Na3BrI2 [#123] by HSE06@PBE -> calculated smallest direct gap 3.428 eV